Calculated properties

Calculations on Au1 Cu2 Zn1 (space group P4/mmm, #123) with PBEsol yield a density of states within about 0.4 eV of the Fermi level of 0.307 states/eV per atom.